{"compound": "CdZn4SeTe4", "space_group": "R3m", "system": "under biaxial strain of -1.2% in the (10-10) plane", "method": "HSE", "a-axis length [Å]": 4.358, "unit-cell parameter c [Å]": 52.75, "crystallographic density Dx [g/cm3]": 5.593, "average distance from each atom to its closest neighbor [Å]": 2.607, "minimum first-shell distance around Se [Å]": 2.456, "maximum first-shell Se–neighbour separation r_max [Å]": 2.607}
{"compound": "Bi2ZrO5", "space_group": "Cmc21", "method": "r²SCAN", "a-axis length [Å]": 16.85, "b-axis length [Å]": 5.643, "unit-cell parameter c [Å]": 5.615, "crystallographic density Dx [g/cm3]": 7.332, "average distance from each atom to its closest neighbor [Å]": 2.043}
{"compound": "ordered LaAl0.25Ga0.75", "space_group": "Cm", "system": "under biaxial strain of -2% in the (001) plane", "method": "r²SCAN", "a-axis length [Å]": 9.069, "b-axis length [Å]": 8.366, "unit-cell parameter c [Å]": 6.293, "crystallographic density Dx [g/cm3]": 5.907, "average distance from each atom to its closest neighbor [Å]": 2.894, "minimum first-shell distance around Ga [Å]": 2.584}
{"compound": "ordered Mg0.5Cd0.5S", "space_group": "R3m", "system": "under biaxial strain of -0.75% in the (0001) plane", "method": "r²SCAN", "a-axis length [Å]": 4.049, "unit-cell parameter c [Å]": 20.09, "crystallographic density Dx [g/cm3]": 3.507, "average distance from each atom to its closest neighbor [Å]": 2.466, "minimum first-shell distance around Mg [Å]": 2.439, "maximum first-shell Mg–neighbour separation r_max [Å]": 2.459}
{"compound": "CaPd2Sn", "space_group": "C2/m", "method": "GGA-PBEsol", "a-axis length [Å]": 7.913, "b-axis length [Å]": 4.566, "unit-cell parameter c [Å]": 5.250, "crystallographic density Dx [g/cm3]": 7.526, "average distance from each atom to its closest neighbor [Å]": 2.742, "average distance d_avg from Sn to the 6 nearest atoms [Å]": 2.703}
{"compound": "ordered Al0.5In0.5O", "space_group": "I4mm", "method": "r²SCAN", "a-axis length [Å]": 3.633, "unit-cell parameter c [Å]": 9.090, "crystallographic density Dx [g/cm3]": 4.811, "average distance from each atom to its closest neighbor [Å]": 1.980, "minimum first-shell distance around Al [Å]": 1.898, "maximum first-shell Al–neighbour separation r_max [Å]": 1.898}
{"compound": "antimony(III) telluride", "space_group": "P-3m1", "method": "HSE06+D3", "a-axis length [Å]": 4.242, "unit-cell parameter c [Å]": 10.62, "crystallographic density Dx [g/cm3]": 6.288, "average distance from each atom to its closest neighbor [Å]": 3.009, "lab value": "Sb2Te3 (R-3m): density 6.5 g/cm³ (300 K)"}
{"compound": "lead hafnate", "space_group": "R3c", "method": "GGA-PBEsol", "a-axis length [Å]": 5.796, "unit-cell parameter c [Å]": 14.28, "crystallographic density Dx [g/cm3]": 10.40, "average distance from each atom to its closest neighbor [Å]": 2.139}